Simulation summary

According to DFT-PBEsol, Ta5Ru (space group Cmmm) has a volume per atom of 16.9 Å³ per atom.
At the DFT-r2SCAN level, Co<sub>7</sub>CuNb<sub>3</sub>Ti (space group #160) (-1.5% [11-20] uniaxial strain) shows a volume per atom of 12.3 Å³ per atom.